DFT results

| Compound | Space group | Case | Method | Remark | Result |
|---|---|---|---|---|---|
| Na2GeO3 | Cmc21 | - | HSE06 hybrid DFT | - | calculated least direct gap 5.13 eV; calculated band gap with spin-orbit coupling 4.90 eV |
| VLiSiO4 | Cmcm | - | r2SCAN+U | - | energy of a vacancy of O in a face 5.34 eV |
| (011) ZnNa2SiO4 surface | Pc | - | r2SCAN meta-GGA | may be polar | surface energy 0.83 J/m2 |
| (100) CoTiLiGe surface | F-43m | no spin | r2SCAN meta-GGA | may be polar | surface energy 2.13 J/m2 |
| (130) HgAgBr3 surface | Cmc21 | - | r2SCAN+D4 | perhaps lowered by a distortion | surface energy 0.20 J/m2 |
| BaPtAs | P213 | neutral Ba vacancy | r2SCAN meta-GGA | - | change of the net moment by a vacancy 0.00 μB |
| Cs8Mg4CrO4(SeO4)7·24H2O | P1 | - | HSE06 hybrid DFT | - | calculated band gap 4.84 eV |
| In4C3 | I-43d | - | r2SCAN+rVV10 | - | density 6.18 g/cm³; cohesive energy 3.87 eV/atom |
| HgAg2SiSe4 | I-42m | - | HSE06 hybrid DFT | - | calculated least direct gap 0.96 eV |
| Bi2GeO5 | Cmc21 | - | an optimally tuned hybrid (PBE-based) | - | tuned share of exact exchange at short range 25.1 %; spread of the Wannier function that it's tuned on 1.03 Å² |
| SnBe2GeP4 | I-4 | - | HSE06 hybrid DFT | - | net moment 0.00 μB/atom |
| (110) Tl3NaSe4 surface | P4/mcc | - | r2SCAN+rVV10 | about 1.3 eV more on a face of like energy | semilocal ionisation energy 4.75 eV; semilocal electron affinity 3.73 eV |
| Y2CaS4 | Pnma | - | r2SCAN+rVV10 | - | energy of formation -2.45 eV/atom |
| LiGeTaO5 | C2/c | - | HSE06 hybrid DFT | - | calculated least direct gap 5.52 eV; density 5.63 g/cm³; energy above competing phases -19 meV/atom |
| (211) AlLiGeS4 surface | I-4 | - | r2SCAN+rVV10 | may be polar | surface energy 0.82 J/m2 |
| Ba3Si2As4 | C2/c | - | DD-RSH-CAM | - | calculated band gap by DD-RSH-CAM 1.47 eV |